CaSe3Sn2 (Immm, no. 71); r²SCAN+rVV10; density of states effective mass for electrons: 0.45 m_e; electron effective density of states (Nc) at 300 K: 7.6e+18 cm⁻³; energy separation to the next conduction band: 0.58 eV; effective mass of holes: 0.16 m_e; mdh*: 0.29 m_e; VB effective density of states at 300 K: 3.9e+18 cm⁻³
Cl6KSrTl (P-31c, no. 163); r²SCAN+rVV10; avg. Bader vol. (K): 21.7 Å³; avg. Bader vol. (Tl): 17.6 Å³; avg. Bader vol. (Sr): 19.2 Å³; avg. Bader vol. (Cl): 36.0 Å³
Al4AuSc5 (P4/mmm, no. 123); r²SCAN; calculated Eg (with SOC): 0.00 eV
CoCuRuTa (Pmmm, no. 47); r²SCAN; cell volume per atom: 13.3 Å³/atom
Ca2FeN2 (Pnma, no. 62); r²SCAN; formation energy from the elements: -0.81 eV atom⁻¹
Pt2RhY3 (Cmmm, no. 65); r²SCAN; formation energy from the elements: -1.14 eV atom⁻¹
CoGa2Ni (P4/mmm, no. 123); r²SCAN; absorptive part of the interband relative permittivity at 3 eV: 9.7; absorptive part of the interband relative permittivity at 5 eV: 11
CuIn4Sr (Cmcm, no. 63); r²SCAN; absorptive part of the interband relative permittivity at 3 eV: 10; absorptive part of the interband relative permittivity at 5 eV: 3.7
CuLaPdY (Amm2, no. 38); r²SCAN; cell volume per atom: 23.7 Å³/atom
Cr4GaNi15 (P4/mmm, no. 123); r²SCAN; principal component of the electric field gradient at the gallium site: 0.10 ×10²¹ V/m²; (Vxx − Vyy)/Vzz at the Ga site: 0.00; unsigned quadrupole coupling constant (QCC) of Ga: 0.407 MHz; highest pure quadrupole resonance frequency of gallium: 0.203 MHz
Rb2NaAgCl5 (Cmc21); r²SCAN+rVV10; total magnetic moment per atom: 0.00 Bohr magnetons per atom
Cl8CsPu2Tl (P2/m, no. 10); r²SCAN+U; cell volume per atom: 36.1 Å³/atom